Calculated properties

hybrid DFT (HSE06) run on V_O with added H near the a-Al2O3/a-InGaZn4O7 interface, 0.1 Å into the a-Al2O3 from interface 1 (remark: one site in one model) finished: net spin moment (charge state +1) = 0.00 μB, length of the H atom's shortest bond, to Zn (charge state +1) = 1.765 Å, intrinsic atomic orbital (IAO) charge of the H atom (charge state +1) = -0.40 e
hybrid DFT (HSE06) run on O vacancy with added F near the interface of orthorhombic Hf0.5Zr0.5O2(100) on amorphous SiO2, in orthorhombic Hf0.5Zr0.5O2, 0.7 Å from interface 1 (remark: one site in one model) finished: net spin moment (charge state -1) = 0.00 μB, length of the F atom's shortest bond, to Hf (charge state -1) = 2.109 Å, intrinsic atomic orbital (IAO) charge of the F atom (charge state -1) = -0.51 e
hybrid DFT (HSE06) run on regular O atom (as a self-trapping site) near the interface of amorphous HfO2 on amorphous In3GaZn2O8, a-HfO2 side, 5.3 Å from interface 2, site with 2 Hf nearest neighbors (remark: one site in one model) finished: net spin moment (charge state 0) = 0.00 μB
hybrid DFT (HSE06) run on As dangling bond (backed by one As, one Ga and one In) with added OH near the interface of Al2O3 on As-terminated In0.5Ga0.5As(001), d = 0.9 Å into In0.5Ga0.5As, interface 1: upper As-term. In0.5Ga0.5As(001)/Al2O3 (remark: one site in one model; the passivant also bonds to other atoms) finished: net spin moment (charge state 0) = 0.00 μB
RPBE-D3(0) on r²SCAN+rVV10 geometries run on pristine free-standing hexagonal SiO2 bilayer with one Cl atom on it, transition-state structure for through-plane transport finished: net spin moment = 1 μB
hybrid DFT (HSE06) run on Cl-for-S substitution in a freestanding monolayer of GaS (remark: such sites, shapes and spins missed their lab check) finished: net spin moment (charge +1) = 0.0 μB, distance from the Cl atom to its nearest neighbour, Ga (charge +1) = 2.51 Å, Bader charge of the Cl atom (charge +1) = -0.63 e, net spin moment (charge 0) = 1 μB, distance from the Cl atom to its nearest neighbour, Ga (charge 0) = 2.38 Å, Bader charge of the Cl atom (charge 0) = -0.63 e
hybrid DFT (HSE06) run on N on Se's site in free-standing monolayer 2H-WSe2 (remark: such sites, shapes and spins missed their lab check) finished: net spin moment (charge -1) = 0.0 μB, distance from the N atom to its nearest neighbour, W (charge -1) = 2.00 Å, Bader charge of the N atom (charge -1) = -1.34 e
hybrid DFT (HSE06) run on V_O with added N near the a-HfO2/a-InGa3Zn2O8 interface, 0.7 Å into the a-InGa3Zn2O8 from interface 1 (remark: one site in one model) finished: net spin moment (charge state +4) = 1 μB, length of the N atom's shortest bond, to O (charge state +4) = 1.323 Å, intrinsic atomic orbital (IAO) charge of the N atom (charge state +4) = 0.01 e, largest Hirshfeld spin of one atom, on N (charge state +4) = 0.55 μB
hybrid DFT (HSE06) run on interstitial H atom near the interface of a Si3N4 layer on Si(001), 8.5 Å into Si from interface 1, 2 Si bonds at q = +1, 1 Si bonds at q = -1 (remark: one site in one model) finished: net spin moment (charge state -1) = 0.00 μB, length of the H atom's shortest bond, to Si (charge state -1) = 1.697 Å, intrinsic atomic orbital (IAO) charge of the H atom (charge state -1) = -0.25 e
hybrid DFT (HSE06) run on an O vacancy near the interface of SiO2 on the polar faces of GaN, 2.5 Å into the amorphous SiO2 from interface 1, the Ga face, (0001), of GaN against SiO2, at a site bonded to 2 Si (remark: one site in one model) finished: net spin moment (charge state 0) = 0.00 μB, shortest distance across the vacancy, Si-Si (charge state 0) = 2.37 Å
hybrid DFT (HSE06) run on near-interface oxygen vacancy in a-HfO2/a-InGaZn4O7, distance to interface 2 = 3.1 Å, in a-HfO2, nearest neighbors 3 × Hf, 1 × Zn (remark: one site in one model) finished: net spin moment (charge state +1) = 1 μB, shortest distance across the vacancy, Zn-Hf (charge state +1) = 3.12 Å, largest Hirshfeld spin of one atom, on Hf (charge state +1) = 0.23 μB
hybrid DFT (HSE06) run on Zn_Sn in free-standing puckered monolayer SnS (remark: such sites, shapes and spins missed their lab check) finished: net spin moment (charge 0) = 0.0 μB, distance from the Zn atom to its nearest neighbour, S (charge 0) = 2.26 Å, Bader charge of the Zn atom (charge 0) = 0.94 e, net spin moment (charge -1) = 1 μB, distance from the Zn atom to its nearest neighbour, S (charge -1) = 2.34 Å, Bader charge of the Zn atom (charge -1) = 0.96 e